Crystal, System, Functional, "Isotropic principal value of the elastic dipole (positive if it expands the crystal) (charge +1, Fermi level at the valence band top) [eV]"
ZB InP, "Ru dopant on an In site (Ru_In), ground-state configuration in each charge state", HSE06, -7.0